Calculated properties

Formula & Space group & Case & Method & Remark & Result \\
\hline
Na$_3$WN$_3$ & Cc, #9 & under biaxial strain of +1.5% in the (010) plane, other dimensions fixed & DFT (PBEsol) & doubtful & reciprocal of the direction-averaged inverse hole effective mass 3.275 m_e \\
Al$_8$P$_7$As & Cm, #8 & - & PBE+D3 & - & reciprocal of the direction-averaged inverse hole effective mass 0.310 m_e \\
BaCa$_3$Al$_2$Nb$_2$O$_{12}$ & I4mm, #107 & - & r2SCAN meta-GGA & doubtful & reciprocal of the direction-averaged inverse hole effective mass 1.393 m_e \\
SnSi$_5$ & I-4m2, #119 & - & LAK & - & reciprocal of the direction-averaged inverse hole effective mass 0.208 m_e \\
In$_8$Te$_4$Se$_3$S & - & 2D sheet, strained +3% along both in-plane axes & DFT (PBEsol) & - & reciprocal of the direction-averaged inverse hole effective mass 1.955 m_e; E$_{strain}$ 11.92 meV per atom; mean normal membrane stress (tension positive) 1.635 N/m \\
ZrHfTi$_2$O$_8$ & P-1, #2 & under biaxial strain of +2% in the (001) plane, other dimensions fixed & DFT (PBE) & - & reciprocal of the direction-averaged inverse hole effective mass 3.944 m_e; E$_{strain}$ 11.50 meV per atom; average of the two in-plane principal stresses (tension taken as positive) 7.870 GPa \\
HfSiO$_4$ (hafnium orthosilicate) & P-3m1, #164 & pressure: 2 GPa & DFT (PBE) & - & reciprocal of the direction-averaged inverse hole effective mass 1.361 m_e \\
monoclinic ZrO2 & P21/c & +0.8% biaxial strain in the (100) plane & DFT (PBE) & doubtful & reciprocal of the direction-averaged inverse hole effective mass 2.829 m_e \\